Simulation summary

Ir(111), with a quarter layer of O in fcc hollows (2×2), C atom (in CH3; bonded to 3 H, and to Ir of the surface) of reacted ZnMe2 (split into CH3Zn (on Ir) and CH3 (on Ir)), coverage 0.98 per nm² / r2SCAN ΔSCF on r2SCAN+rVV10 geometries (remark: not checked against measurements; other products may be lower) / core-level C 1s binding-energy shift (relative to C bonded to 3 H and Zn in gaseous ZnMe2, after adding the adsorbate-free surface's work function) -1.41 eV / initial-state part of the C 1s shift (relative to C bonded to 3 H and Zn in gaseous ZnMe2, after adding the adsorbate-free surface's work function) 1.46 eV / final-state (screening) part of the C 1s shift (relative to C bonded to 3 H and Zn in gaseous ZnMe2, after adding the adsorbate-free surface's work function) -2.87 eV
N dangling bond (back-bonded to two Si atoms) with added H near the Si4O5N2/Si(001) interface, within non-crystalline Si4O5N2, 3.7 Å from interface no. 2 / HSE (remark: one site in one model; shallow levels aren't counted; a lower structure may be missing) / defect charge stable across the Si bandgap 0.00 e
sapphire (alumina), O_i defect, charge +1, spin 1/2, about C1 symmetry, nucleus: Al with 6 O at 1.81 to 1.98 Å, 2.44 Å from the atom with the most spin / DD-PBE0 on HSE06 geometries / ²⁷Al quadrupolar coupling constant 3.21 MHz / net unpaired spin inside the atomic Voronoi polyhedron 0.002 electrons
α-cristobalite SiO2 cut along the (101) plane and hydroxylated to 4.9 Q³ Si–OH groups per nm², etch step (*O)3SiF + HF(g) + iPrOH(g) → (*O)2SiF2 + *OH + CH3(CH(CH3)(OH))(g) (HF breaking the Si-O back bond, with iPrOH as the proton's relay), simulation box with 1.63 nm² in-plane area / HSE06-D3(BJ)//r2SCAN+rVV10 / calculated band gap of the thin slab before the reaction step, including surface states 7.75 eV / vacuum-referenced highest occupied eigenvalue of the slab prior to the step -9.16 eV / lowest unoccupied level of the slab relative to the vacuum level before reaction -1.41 eV / calculated band gap of the thin slab at the transition state, including surface states 7.39 eV / calculated thin-slab band gap including surface states after the reaction step and removal of any gaseous product 7.81 eV / slab HOMO energy vs. vacuum after reaction, with any gas-phase product removed -9.35 eV
Si(110) surface with all other surface sites capped by H, reaction SiCl2(g) → SiCl2* (addition to dangling bonds; the Si atom bridges the two sites) at two bonded surface atoms (bare Si and bare Si), slab model with a 1.25 nm² lateral cell / r2SCAN+rVV10 (remark: not checked against measurements) / energy change on going from the separated reactants to the product -2.43 eV
amorphous In-Ga-Zn oxide (In:Ga:Zn = 1:1:4), O atom (bonded to 2 Ga and 2 Zn; to 1 Ga and 3 Zn without the defect; 2.40 Å from the defect) at an O vacancy holding one H (charge +1; as H on metal; the missing O was bonded to 1 Ga and 3 Zn; nearest metals Ga at 1.7 Å, Zn at 1.9 Å, Zn at 2.5 Å, Zn at 2.6 Å and Zn at 3.2 Å) / LAK on r2SCAN geometries (remark: such values missed their lab check; a learned potential made the glass; includes a lasting rearrangement of the glass) / ¹⁷O quadrupole coupling C_Q (eQV_zz/h) -2.33 MHz
4-atom In nucleus on a Ru(0001) substrate, most stable configuration found, no reaction with the surface / RPBE (remark: the same calculation in r2SCAN+rVV10 missed its lab check; a larger cell may hold a lower, longer shape) / energy per atom to break the cluster up completely into isolated adatoms on the surface 0.04 eV / energy to remove one atom from the cluster as an isolated adatom 0.01 eV / Eb/n relative to isolated gas-phase atoms (positive = bound) 2.73 eV / splitting energy into 2-atom + 2-atom adsorbed clusters 0.11 eV
MoSi2 (I4/mmm), off-center Cl on Mo's site / r²SCAN / relaxation volume in a 225-site supercell 9.8 Å3 / nearest defect atom–Si distance 2.08 Å / Δr(Cl), displacement of the defect atom from the site centre 0.90 Å / Bader charge of the Cl defect atom -1.05 e
aqueous oxidation of the Si-P bond of SiH2(OH)-PH2 (a cluster model of phosphorus-doped silicon) by HO2⁻, stepwise oxidative pathway, 1 M etchant, 3 added explicit waters / ωB97M-V/C-PCM//B3LYP-D4 (remark: this method missed its lab check) / ΔGRC relative to isolated reactants (T = 25 °C) -19.0 kJ mol⁻¹ / ΔG of TS1 for Si-O bond formation at 25 °C with respect to the separate reactants 15.2 kJ mol⁻¹ / ΔG(INT) vs. separated reactants (adduct, 25 °C) -15.0 kJ mol⁻¹ / relative free energy ΔG of transition state 2 (H transfer accompanying P–O formation and rupture of Si–P and O–O) at 25 °C with the separated reactants taken as zero 25.7 kJ mol⁻¹ / product-complex free energy at 25 °C, referenced to the free reactants -426.8 kJ mol⁻¹
Mo substituting for Hf in amorphous Hf41Si11N48, arithmetic mean over sites / RPBE on r2SCAN geometries (remark: not checked against measurements; a learned potential made the glass; some hops differ from the host atom's; sites were chosen for an easy hop of the host's atom) / binding energy to a neighboring Hf vacancy (positive = attractive) -0.42 eV
InSb (F-43m), antiphase boundary on (110), after sliding sideways from the ideal structure, under 3% compressive strain along the plane's normal, counting the work against that constant stress, repeated every 30 Å / HSE06 on r2SCAN geometries (remark: not checked against measurements; the cell has little or no gap) / calculated energy gap Eg of the pristine crystal (no fault) 0.289 eV
gas-phase dissociative electron attachment e⁻ + TiMeF → TiF⁻ + CH3 / CCSD(T)//ωB97X-D3(BJ) (remark: not checked against measurements) / thermochemical threshold at 0 K 1.76 eV
amorphous-phase Nb2O5, one Ar atom, at the bottleneck of one simulation cell, within a ring of 6 Nb and 6 O, centered 1.82 Å from the nearest atom of the unperturbed glass, shortest contact Ar···O 2.63 Å / transition-state theory on r2SCAN+rVV10 (remark: not checked against measurements; a learned potential made the glass; bonds of the glass change; the top is approximate, as no saddle converged; uncertain by an order of magnitude or more; a real film may be far more permeable) / log10 P at 25 °C for that cell (dilute-gas permeability P in mol/(m·s·Pa)) -45.2 / log10 P at 200 °C for that cell (dilute-gas permeability P in mol/(m·s·Pa)) -33.8 / log10 P at 400 °C for that cell (dilute-gas permeability P in mol/(m·s·Pa)) -28.0
free-standing wz-GaN(10-10) (bulk space group P6_3mc, thickness of 7 cation layers), pristine surface / r2SCAN on r2SCAN+rVV10 geometries (remark: not checked against measurements) / E_surf (mean of both faces) 1.88 J m⁻² / energy referenced to the bulk hexagonal wurtzite (P63mc) crystal 276.5 meV per cation / magnitude of the vacuum-level offset between the two faces 0.00 eV
wurtzite AlN doped with 8.33% B on the cation sites, with the dopants aligned in continuous columns along the c axis, Al44B4N48 cell at zero stress, uniform ferroelectric switching through the h-BN-like structure / HSE06 on r2SCAN+rVV10 geometries (remark: not checked against measurements) / polarisation switching barrier 321.3 meV per formula unit
Cu_i in amorphous Ta2N, initial guess: largest voids, structure relaxed, mean across sites / PBEsol on r2SCAN geometries (remark: the same calculation in r2SCAN missed its lab check; a learned potential made the glass; the glass settled further at some sites; single hops understate the barrier to diffusion) / lowest barrier for a single hop 1.73 eV / solution energy at the saddle point of the lowest-barrier hop, relative to bulk Cu 1.53 eV
amorphous mixed oxide of indium, gallium and zinc in the atomic proportions 3:1:2, O atom (bonded to 3 In and 1 Ga at 1.89 to 2.32 Å), sample 6, generated by quenching, no defect introduced / HSE06 on r2SCAN geometries (remark: such values missed their lab check; a learned potential made the glass) / ¹⁷O quadrupole coupling C_Q (eQV_zz/h) 1.73 MHz
SiH3OC(CH3)(CHC(CH3)(O)) adsorbed on Ru/Si-terminated CsCl-type RuSi(110) / rev-vdW-DF2 (remark: a lower, chelated state may have been missed) / length of the longest C-C bond within the adsorbed species 1.52 Å / maximum C-O bond length within the adsorbate 1.44 Å / oxygen–silicon bond length in the adsorbate 1.72 Å / maximum Si-H bond length within the adsorbate 1.85 Å
the reaction CH2NH2* → CH2NH* + H* on Si-terminated C49-TiSi2(021) (axes a < c < b) / harmonic transition-state theory on RPBE//rev-vdW-DF2 (remark: the surface itself rearranges) / log₁₀ of the forward rate constant kf (s⁻¹) at 200 °C 0.7 / log₁₀ of the forward rate constant kf (s⁻¹) at 300 °C 2.9 / log₁₀ of the forward rate constant kf (s⁻¹) at 400 °C 4.4 / common logarithm of the rate constant of the back reaction in s⁻¹ per site, at 300 °C and unit coverages 3.7
aqueous-phase [Zn(C3H2O4)(H2O)4], octahedral, singlet, ligand bound by 2 carboxyl O; ligand, in any protonation state: malonate / ωB97M-V/SMD//B3LYP-D4 with no outer waters / q_IAO(Zn) 1.56 e / intrinsic atomic orbital charge on the malonate ligand -1.80 e / mean IAO partial charge on the H₂O ligands 0.06 e / partial charge on the most positive H atom from intrinsic atomic orbital analysis 0.431 e
F adatom on Si-terminated NiSi2(111) / detailed balance with unit sticking on optB88-vdW//rev-vdW-DF2 (remark: the same calculation in rev-vdW-DF2 missed its lab check on binding energies) / log10 k_des(200 °C) in s⁻¹ -42.5 / log10 k_des(300 °C) in s⁻¹ -32.5 / log10 k_des(400 °C) in s⁻¹ -25.6
adsorbed atomic P on Si-terminated IrSi(011) (cell with b < a < c) / rev-vdW-DF2 / q_Bader(ads) -0.55 e / ΔΦ (after minus before adsorption) at one adsorbate per 1.57 nm² 0.01 eV / highest-frequency harmonic mode of the adsorbate 315 cm⁻¹
HfO2 (Pca21), N on O's site, charge +2, spin 1/2, on the O site with 3 Hf at a mean 2.10 Å, about C1 symmetry, nucleus: O with 4 Hf at 2.13 to 2.28 Å, 2.49 Å from the atom with the most spin / DD-PBE0 on HSE06 geometries (remark: the electron may be partly the host's own) / ¹⁷O A_iso -5.65 MHz / anisotropic part b of the ¹⁷O hyperfine interaction (A∥ = a_iso + 2b) -2.69 MHz / ¹⁷O CQ -1.48 MHz / net unpaired spin inside the atomic Voronoi polyhedron 0.014 electrons
Lu4PdGa12 (Im-3m), relaxed using the r2SCAN functional / r2SCAN + Boltzmann transport with a constant mean free path (remark: not checked against measurements) / three-axis average of the transverse orbital MR at a field-mean free path product of 100 T nm 8.9 % / three-axis average of the transverse orbital MR at a field-mean free path product of 1000 T nm 240 % / orbital LMR at B × MFP = 100 T nm (mean of three axes) 5.4 % / orbital LMR at B × MFP = 1000 T nm (mean of three axes) 42 %
indium zinc oxide (amorphous, 1 In per 1 Zn), O atom (bonded to 2 In and 2 Zn; 3.74 Å from the defect) at an O vacancy (charge 0; the missing O was bonded to 3 In and 1 Zn; nearest metals In at 2.0 Å, In at 2.4 Å, Zn at 2.6 Å, In at 2.8 Å and Zn at 3.4 Å) / r²SCAN (remark: such values missed their lab check; a learned potential made the glass) / ¹⁷O quadrupole coupling C_Q (eQV_zz/h) -1.13 MHz / asymmetry parameter η of the electric field gradient tensor 0.80
CsCu4Se3 (P4/mmm), relaxed using the r2SCAN functional / PBEsol + Boltzmann transport with a constant mean free path (remark: the same calculation in r2SCAN missed its lab check; so anisotropic that a polycrystal's value can lie far from the mean) / 1/(e·abs(mean RH)) at 295 K 0.528 ×10²² cm⁻³ / ratio of Hall mobility to mean free path (in nm) at 295 K 3.55 cm² V⁻¹ s⁻¹
the gas-phase dissociative electron attachment e⁻ + CrCp → Cr + Cp⁻ / ωB97M-V//ωB97X-D3(BJ) (remark: not checked against measurements) / thermochemical threshold at 0 K 0.72 eV
gas-phase dissociation Si(OH)(OtBu)3⁺ → Si(OH)(OtBu)2 + OtBu⁺ (rearranged) / ωB97M-V//ωB97X-D3(BJ) (remark: not checked against measurements) / energy of dissociation at 0 K 2.36 eV
bare monoclinic-phase ZrO2 (-111) substrate, O atom (in C5HF6O2; bonded to C, and to Zr of the surface; one of 2 alike) of reacted hexafluoroacetylacetone (enol) (split into C5HF6O2 (on Zr) and H (on O)), 0.75 nm⁻² coverage / HSE06 ΔSCF on r2SCAN+rVV10 geometries (remark: its lab check passed, but had no case like this; other products may be lower) / O 1s core ionization energy (relative to the vacuum level of the surface with no adsorbate, calibrated using one experimental peak) 537.40 eV / oxygen 1s core-electron binding energy shift (ΔCEBE) from the same level in the substrate 2.22 eV
one H2O molecule on free-standing monolayer h-BN with a divacancy / RPBE-D3(0) on r2SCAN+rVV10 geometries (remark: r2SCAN+rVV10 missed its lab check on the few such cases measured; bonds of the sheet break open; one such state, which may not be the lowest) / energy relative to the free gas (dissociated and chemisorbed) -8.41 eV
amorphous InGaZnO4 of low density (4.75 g/cm³), O atom (of a hydroxyl; neighbours Zn at 2.00 Å (which has 3 O), In at 2.20 Å (5 O), In at 2.36 Å (6 O); H at 0.966 Å; 0.97 Å from the defect) at interstitial H (charge -1; as a hydroxyl; nearest metals Zn at 2.4 Å, In at 2.7 Å, In at 2.8 Å, Zn at 2.9 Å and In at 2.9 Å) / LAK ΔSCF on r2SCAN geometries (remark: a learned potential made the glass; metals trap two of the electrons, and in HSE06 such forms are almost never as stable as charge +1; includes a lasting rearrangement of the glass; without the cell's charged background, about 0.2 eV higher per unit of positive charge) / EB(O 1s) − ⟨EB(O 1s, defect-free film)⟩ 1.37 eV
gaseous ZrCl(OEt), name: chloro(ethoxo)zirconium / ωB97X-D3(BJ) (remark: a ground state's spin is unsure) / Zr–Cl interatomic distance 2.384 Å / Zr–O interatomic distance 1.909 Å / bond angle ∠(Cl–Zr–O) 142 °